Q: What does PET-OMAD-S (machine-learned potential) give for NbSiC<sub>2</sub> (space group P3m1)?
A: The single-crystal elastic constant C44 is 35.68 GPa, the Poisson's ratio ν<sub>H</sub> in the Hill approximation is 0.344, the v<sub>L</sub> (polycrystal) is 7.607 km/s, the polycrystalline transverse sound velocity is 3.705 km/s and the Debye temperature Θ<sub>D</sub> from the average sound velocity is 538.5 K.

Task: estimate the rev-vdW-DF2 result for Cs<sub>2</sub>BaSnBr<sub>2</sub>Cl<sub>4</sub> (space group I4/mmm).
Answer: softest optical mode frequency at q = 0 (negative if unstable) -58.08 cm-1

Task: estimate the BLYP result for ordered Mg<sub>0.5</sub>Cd<sub>0.5</sub>S (space group P3m1) (uniaxial strain ε = +3% along [11-20]).
Answer: volume 26.2 Å³/atom

Task: estimate the DFT-PBE result for the scandium gallium aluminum nitride ScGaAlN<sub>3</sub> (space group Imm2).
Answer: volume 10.0 Å³/atom

Task: estimate the PBE+U result for the lithium manganese oxide Li<sub>3</sub>MnO<sub>3</sub> (space group P4<sub>2</sub>/mnm).
Answer: a-axis lattice constant 9.108 Å and unit cell dimension c 3.505 Å

Q: What does DFT (LDA) give for barium iron tantalate (Ba<sub>2</sub>FeTaO<sub>6</sub>) (space group P4/mmm) (strained +1.5% in shear between [001] and [110])?
A: The net magnetization is 0.32 μ_B/atom.

Task: estimate the GW (G0W0@PBE) result for ordered InTe<sub>0.5</sub>Se<sub>0.5</sub> (space group P3m1).
Answer: computed band-gap energy 0.52 eV

Task: estimate the PBEsol+D3 result for CdZnSSe (space group P3m1) ((0001) in-plane biaxial strain of +1.5%).
Answer: harmonic average of the effective mass of holes over crystal directions 0.287 m0